First-principles data

interstitial H near the interface of SiO2 on Si0.5Ge0.5(001) strained to Si, 4.0 Å into the Si0.5Ge0.5 from interface 2, bonded to 2 Si at charge +1, bonded to 1 Si at charge -1
functional: TASK
remark: one site in one model; a metastable level in HSE06; its depth differs with its charge; the same calculation in HSE06 missed its lab check
thermodynamic charge transition level ε(+1/0) referenced to the Si0.5Ge0.5 valence band maximum: 0.40 eV